Computed values

Task: estimate the r²SCAN result for Co3ScB2 [P6/mmm] (+2.25% shear deformation between [11-20] and [0001]).
Answer: mean distance to the nearest neighbour 2.147 Å, shortest distance from Co to its first shell of neighbours 2.009 Å and longest distance from Co to its first shell of neighbours 2.049 Å

Q: What does HSE06 give for RbMgCuTe2 [I-4m2] (+2% uniaxial strain along [110]) (remark: doubtful: the cell may not be fully relaxed)?
A: The mean distance to the nearest neighbour is 2.975 Å and the shortest distance from Mg to its first shell of neighbours is 2.762 Å.